Calculated properties

Task: estimate the r2SCAN+U result for Ca2MnTaO6 (space group P-1).
Answer: elastic stiffness constant C45 -9.6 GPa, elastic stiffness constant C46 2.0 GPa and elastic stiffness constant C56 1.2 GPa

Q: What does r2SCAN shifted to the HSE06 gap give for Cu2WO4 (space group P-1)?
A: The theoretical absorption onset relative to the band gap is 0.05 eV, the direct absorption onset at α = 10 μm⁻¹ is 2.87 eV, the direct optical absorption coefficient α at λ = 589 nm is 0.00 per μm and the ideal solar cell efficiency for a 0.5 μm thick absorber with direct absorption only is 14.4 %.

Q: What does DFT (r2SCAN) give for La2Ir4InAs3 (space group P-4m2)?
A: The modulus of rigidity is 50.7 GPa, the Young's modulus (Y) is 137 GPa, the Poisson's ratio is 0.35, the mass density is 11.9 g/cm^3, the bulk modulus (K) is 154 GPa and the universal elastic anisotropy index is 0.65.

Q: What does r2SCAN + SOC give for BaC2S2O6F6 (space group C2/c)?
A: The VB spin splitting is 0.00 meV, the valence-band spin-splitting coefficient α is 0.00 eV Å, the energy separation of the spin-split conduction bands is 0.00 meV and the conduction band spin splitting parameter αc is 0.00 eV Å.

Q: What does r2SCAN+rVV10 give for SbTeSe4 (space group P2/m)?
A: The 4p orbital population per Se atom (occupied states) is 4.4 and the occupied Se 4p band centre relative to EF is -2.82 eV.

Task: estimate the r2SCAN+rVV10 result for La4Bi2SbTe (space group P2/m).
Answer: cell volume per atom 35.3 Å3/atom

Q: What does DFT (r2SCAN) give for Fe11Co5 (space group P4/mmm)?
A: The cell volume per atom is 11.4 Å3/atom.

Q: What does DFT (r2SCAN) give for YRh5Sb2 (space group Immm)?
A: The ε1 at 633 nm is -4.4 and the absorptive part ε2 of the complex permittivity for 633 nm light is 28.

Task: estimate the r2SCAN+rVV10 result for PdCrTe4 (space group C2/m).
Answer: electronic density of states N(EF) with SO coupling 0.32 per eV per atom

Q: What does DFT (r2SCAN) give for Sc3Mg2Ni3 (space group P6_3/mcm)?
A: The bulk modulus is 84 GPa.

Q: What does DFT (r2SCAN) give for YbMgPd (space group Pnma)?
A: The elastic stiffness constant C44 is 35.1 GPa, the elastic stiffness constant C55 is 24.3 GPa and the elastic stiffness constant C66 is 34.0 GPa.

Q: What does DFT (r2SCAN) give for Sr3BiRhO6 (space group R-3c)?
A: The modulus of rigidity is 56.8 GPa, the Young's modulus (Y) is 146 GPa, the Poisson's ratio is 0.29, the mass density is 6.92 g/cm^3, the bulk modulus (K) is 112 GPa and the universal elastic anisotropy index is 0.28.